Computed values

RhAuSn2 (P-3m1) by LDA → E_f -0.39 eV/atom
Al4As3Sb (R3m, No. 160) by r2SCAN → E_f -0.51 eV/atom
Ru4RhAl5 (P4/m) by r2SCAN+SOC → E_f -0.82 eV/atom
Ca2PtNiGe2 (P-4m2, No. 115) by MS-B86bl → E_f -0.63 eV/atom
Fr2PI5 (I4mm, No. 107) by r2SCAN → E_f -1.06 eV/atom
Ag2SnGeCl6 (R3, No. 146) by WC → E_f -0.89 eV/atom
Zn2SO (Pm) by N12 → E_f -1.04 eV/atom
WMo (Cmmm) by PBEsol → E_f 0.00 eV/atom